Computed values

CdGaAsS in R3m was studied in DFT-r2SCAN, where its r2SCAN electronic dielectric constant equals 8.33.